PBEsol + Boltzmann transport with a constant mean free path predicts that L12 LaPd3 (space group Pm-3m) (r2SCAN structure) (remark: the same calculation in r2SCAN missed its lab check) has an apparent carrier density from the size of the mean Hall coefficient at 295 K of 5.20 ×10²² cm⁻³ and a Hall mobility at 295 K per nm of mean free path of 0.633 cm²/(V s).

LAK + Boltzmann transport with a constant mean free path gives cubic Li2AgAl (space group F-43m, #216) (r²SCAN geometry) (remark: the same calculation in r2SCAN missed its lab check) an apparent carrier density from the size of the mean Hall coefficient at 295 K of 9.99 ×10²² cm⁻³ and a Hall mobility at 295 K per nm of mean free path of 0.705 cm²/(V s).

r2SCAN with spin–orbit coupling + Boltzmann transport with a constant mean free path gives orthorhombic LuCoGe2 (space group Cmcm, #63) (r2SCAN cell and atomic positions, with b > c > a) (remark: the same calculation in r2SCAN missed its lab check; so anisotropic that a polycrystal's value can lie far from the mean) an apparent carrier density from the size of the mean Hall coefficient at 295 K of 3.68 ×10²² cm⁻³ and a Hall mobility at 295 K per nm of mean free path of 1.28 cm²/(V s).

LAK + Boltzmann transport with a constant mean free path predicts that cubic LiRh2Ge (space group Fm-3m, #225) (r²SCAN geometry) (remark: the same calculation in r2SCAN missed its lab check) has an apparent carrier density from the size of the mean Hall coefficient at 295 K of 2.08 ×10²² cm⁻³ and a Hall mobility at 295 K per nm of mean free path of 2.71 cm²/(V s).

HSE06 + Boltzmann transport with a constant mean free path gives tetragonal ZrIn3 (space group I4/mmm, #139) (r²SCAN geometry) (remark: the same calculation in r2SCAN missed its lab check; so anisotropic that a polycrystal's value can lie far from the mean) an apparent carrier density from the size of the mean Hall coefficient at 295 K of 4.81 ×10²² cm⁻³ and a Hall mobility at 295 K per nm of mean free path of 0.573 cm²/(V s).

HSE06 + Boltzmann transport with a constant mean free path gives orthorhombic SrPdTl2 (space group Cmcm, #63) (r2SCAN cell and atomic positions, with b > c > a) (remark: the same calculation in r2SCAN missed its lab check) an apparent carrier density from the size of the mean Hall coefficient at 295 K of 4.95 ×10²² cm⁻³ and a Hall mobility at 295 K per nm of mean free path of 0.789 cm²/(V s).

PBEsol + Boltzmann transport with a constant mean free path predicts that 9R Li (r²SCAN geometry) (remark: the same calculation in r2SCAN missed its lab check) has an apparent carrier density from the size of the mean Hall coefficient at 295 K of 6.11 ×10²² cm⁻³ and a Hall mobility at 295 K per nm of mean free path of 1.04 cm²/(V s).

r2SCAN with spin–orbit coupling + Boltzmann transport with a constant mean free path predicts that Li3Zn2Sn4 (space group P63/mmc) (r2SCAN structure) (remark: the same calculation in r2SCAN missed its lab check) has an apparent carrier density from the size of the mean Hall coefficient at 295 K of 0.488 ×10²² cm⁻³ and a Hall mobility at 295 K per nm of mean free path of 3.74 cm²/(V s).

r2SCAN with spin–orbit coupling + Boltzmann transport with a constant mean free path predicts that cubic CuTe2 (space group Pa-3, #205) (r²SCAN geometry) (remark: the same calculation in r2SCAN missed its lab check) has an apparent carrier density from the size of the mean Hall coefficient at 295 K of 48.0 ×10²² cm⁻³ and a Hall mobility at 295 K per nm of mean free path of 0.0587 cm²/(V s).

HSE06 + Boltzmann transport with a constant mean free path predicts that orthorhombic CaMgPd (space group Pnma, #62) (r²SCAN geometry, b < a < c setting) (remark: the same calculation in r2SCAN missed its lab check) has an apparent carrier density from the size of the mean Hall coefficient at 295 K of 6.93 ×10²² cm⁻³ and a Hall mobility at 295 K per nm of mean free path of 0.573 cm²/(V s).

r2SCAN with spin–orbit coupling + Boltzmann transport with a constant mean free path gives cubic BaBi3 (space group Pm-3m, #221) (r²SCAN geometry) (remark: the same calculation in r2SCAN missed its lab check; without dispersion, so weakly bound layers or chains may lie too far apart; the lattice has imaginary phonons at 295 K in one or more functionals) an apparent carrier density from the size of the mean Hall coefficient at 295 K of 1.36 ×10²² cm⁻³ and a Hall mobility at 295 K per nm of mean free path of 2.51 cm²/(V s).

LAK + Boltzmann transport with a constant mean free path gives tetragonal Zr2Al (space group I4/mcm, #140) (r²SCAN geometry) (remark: the same calculation in r2SCAN missed its lab check) an apparent carrier density from the size of the mean Hall coefficient at 295 K of 6.15 ×10²² cm⁻³ and a Hall mobility at 295 K per nm of mean free path of 0.747 cm²/(V s).